Simulation summary

[RPBE//r2SCAN+rVV10] fluorinated (0001)-oriented alpha-phase Al2O3, fluorine areal density 10.2×10¹⁴ cm⁻², ligand transfer F* + SiCl3(CH3) → Cl* + SiFCl2(CH3), which hands Cl to a top Al atom (originally bonded to 2 O and 2 F), 1.37 nm² cell (remark: not checked against measurements; the starting site has a lower form): energy of the most stable bound state found, relative to the separated reactants = 0.05 eV, reaction energy from the most strongly bound state found to the separated products = -0.24 eV
[DFT-r2SCAN] m-ZrO2, chlorine–scandium defect pair (ClO–ScZr), in its lowest form at each charge (remark: not checked against measurements): relaxation volume at charge +2, Fermi level at the top of the valence band = 5.9 Å3, defect relaxation volume in charge state +2 at EF = E_CBM = 6.2 Å3, dE_f/dε_∥ ((001) biaxial strain, tension positive, charge state +2, EF = E_VBM) = -102 meV/%, dE_f/dε (uniaxial stress ∥ [100], tensile ε > 0, q = +2, EF = E_VBM) = -9 meV/%
[ωB97M-V/C-PCM//B3LYP-D4] aqueous etch step in which water breaks the Ge-O bond of Ge(OH)3-OSiH3 (cluster model for SiGe oxide), 1 further explicit water, in pure water, an alternative to the lowest path found, associative path (remark: this method missed its lab check): overall free-energy barrier ΔG‡ (25 °C, largest climb from the reactants or any earlier minimum) = 80.6 kJ/mol
[harmonic transition-state theory on optB88-vdW//rev-vdW-DF2] surface step CH3C* + O* → CH2C* + OH* on the (100) face of rhodium (remark: the same calculation in rev-vdW-DF2 missed its lab check on barriers): log10(kf/s⁻¹) at 200 °C, per site at unit coverages = -1.4, log10(kf/s⁻¹) at 300 °C, per site at unit coverages = 0.9, log10(kf/s⁻¹) at 400 °C, per site at unit coverages = 2.5, 300 °C reverse rate constant per site at unit coverages, log10(k/s⁻¹) = 3.0
[optB88-vdW//rev-vdW-DF2] HCOOH* → HCO* + OH* on CO/Mo(110) (CO precoverage = 10.7 nm⁻²), 1.12 nm² cell (remark: the same calculation in rev-vdW-DF2 missed its lab check on clean surfaces' barriers; the barrier may be too high, as the path starts above the reactants' lowest state): energy barrier for the surface reaction from the adsorbed initial state = 0.81 eV, reverse barrier referenced to the products adsorbed separately = 1.62 eV, ETS(covered) − ETS(clean), both relative to the gas phase = 1.64 eV
[DFT-r2SCAN] TaB2 in P6/mmm, potassium diffusion via vacancies, on Ta's site, paired with a vacancy of Ta: Bader charge on K at the saddle point = 0.49 e, magnetic moment of K at the transition state = 0 μ_B, transition-state relaxation volume = 11.2 Å3, minimum K-B distance at the transition state = 2.47 angstrom, minimum K-Ta distance at the transition state = 3.06 angstrom
[DFT-r2SCAN] antipolar Pbca phase of ZrO2 with Ge and Ti substituted on 6.25% and 6.25% of the cation sites, respectively, stress-free, one quasi-random Zr28Ge2Ti2O64 cell (remark: not checked against measurements; the polar phase is strongly distorted): relative energy (polar Pca2_1 phase = 0) = 38.3 meV per formula unit
[r2SCAN on r2SCAN+rVV10 geometries] non-crystalline SiC hydrogenated to 42 at.% H (cell formula Si40C44H60), one CH4 molecule, at one cell's bottleneck, in a ring of 9 Si and 9 C atoms, centred 1.29 Å from the nearest atom of the undisturbed glass, closest contact H to H 1.69 Å (remark: not checked against measurements; the glass is a bond-switching model): Ea for permeation (highest transition state on the easiest route through the glass vs. the free gas) = 2.97 eV, migration energy Em (deepest site to the peak of the lowest-barrier path across the glass) = 2.52 eV
[DFT-r2SCAN] O_i in a-In-Ga-Zn-O (In:Ga:Zn = 5:1:6), Fermi level at the conduction band minimum, against ½O2 (remark: a learned potential made the glass; not checked against measurements, and a related check on crystals missed): σ(E_f) over sites, q = -2 = 0.28 eV
[RPBE//r2SCAN+rVV10] bixbyite In2O3(111) fluorinated to 10.1 F nm⁻², etch step *InF3 + *O + HF(g) + H2O(g) → *InF3-F + *O-H + H2O(g) (HF splitting its H-F bond over InF3 and O, with H2O as the proton's relay), at a site with one In that starts bonded to O at 2.09, O at 2.17, O at 2.29, F at 2.11, F at 2.16 and F at 2.24 Å, 1.78 nm² cell (remark: not checked against measurements; a higher saddle may lie on the way; a lower path may exist; a surface atom is also pulled from its site; the surface has many forms, and lower ones may exist): activation energy from the adsorbed state = 1.06 eV, transition-state energy relative to the separated reactants = 0.02 eV, Ea,rev (from adsorbed products) = 0.39 eV, overall energy barrier (largest increase from any state to a subsequent one, including desorption) = 1.08 eV
[RPBE//rev-vdW-DF2] Si3H8 adsorbed on Si-terminated TaSi2(10-12) precovered with 7.9 CH3 per nm², 1.53 nm² cell (remark: the same calculation in rev-vdW-DF2 missed its lab check on clean surfaces; the surface itself rearranges; the layer rearranges into a lower form than its reference; an adsorbed state may be short-lived; it may split as it lands; the layer has a lower arrangement that the search missed; the clean surface was searched harder than the layer; it binds differently on the clean surface): adsorption energy difference from the bare surface (positive if weaker) = 0.34 eV
[DFT-r2SCAN] TiC in Fm-3m, indium diffusion via vacancies, on C's site, paired with a vacancy of C: Bader charge on In at the saddle point = 0.01 e, magnetic moment of In at the transition state = 0 μ_B, transition-state relaxation volume = 23.0 Å3, minimum In-C distance at the transition state = 2.25 angstrom, minimum In-Ti distance at the transition state = 2.45 angstrom
[HSE06 on r2SCAN+rVV10 geometries] the 180° domain wall on (110) in polar orthorhombic (Pca21) Zr0.75Hf0.25O2, with the tetragonal pattern kept and the polar layers shifted by half a cell, cations ordered with one Hf in each 12-atom cell (remark: not checked against measurements; the cell's two walls differ): EDW = 322.3 mJ/m², Eb for whole-wall migration by one step, oxygen staying within its cation tetrahedron = 17.7 mJ/m²
[DD-r2SCAN] zinc-blende GaAs in F-43m, Sb on Ga's site, net spin 1 μB at charge +1 and 0 μB at charge 0: offset ΔQ of the potential energy curve minima for charge states +1 and 0 = 2.85 amu^½ Å, largest single-atom relaxation between charge states +1 and 0 = 0.12 angstrom
[r2SCAN-D4//ωB97X-D3(BJ)] gas-phase ligand-exchange reaction BCl(CH3)2 + Al(CH3)3 → B(CH3)3 + Al(CH3)2Cl (remark: not checked against measurements): activation enthalpy at 298 K relative to the separated reactants on the singlet surface = -27.3 kJ/mol
[DFT-PBEsol] OH/H-terminated AlN(10-10) (one OH on each surface Al, one H on each surface N), band of the Al-O stretch of OH bonded to Al (mixed with the motion of the slab's own bonds; one mode per cell) at the reacting site after the step O-H* + Hf(NMe2)4 → O-Hf(NMe2)3* + HNMe2, 0.9 nm² cell (remark: not checked against measurements; the product may have lower forms; rough, from few k-points): infrared intensity per cell, sum of the two in-plane polarizations = 2.2 km/mol